Cs2HgBr3Cl (Cm) | r2SCAN (remark: doubtful: two programs disagree under PBEsol) | mh* (harmonic average over directions): 2.588 m_e
PbB2ZrSO5 (P1) | TASK (remark: doubtful) | mh* (harmonic average over directions): 1.379 m_e
orthorhombic ordered Ga0.6Al0.4P0.6Sb0.4 (No. 44) | r2SCAN+D3(BJ) | mh* (harmonic average over directions): 0.262 m_e
monoclinic Li2Ba2ZrSe3S2 (No. 12) | PBEsol | mh* (harmonic average over directions): 0.510 m_e | G_VRH: 23.65 GPa | Young's modulus E in the Hill approximation: 59.74 GPa | Γ-point frequency of the computational cell's topmost phonon branch: 419.9 cm-1 | isotropic Poisson ratio (VRH): 0.263 | polycrystalline P-wave velocity: 3.975 km/s